Calculated properties

crystal & symmetry & functional & remark & result \\
\hline
K2YAsO4 & P2/m & MACE-MPA-0 (machine-learned potential) & without LO-TO splitting & maximum zone-center phonon frequency (no LO-TO splitting) 477 cm-1 \\
VCo$_4$Ga$_3$ & I4/mmm & WC & - & magnetic moment per atom 0.28 μ_B/atom \\
BaAsP$_2$ & P-1 & evGW0@PBEsol & - & calculated energy band gap 1.08 eV \\
Na$_3$SeO$_4$F & I4/mcm & WC & - & CBM effective mass 0.58 m_0 \\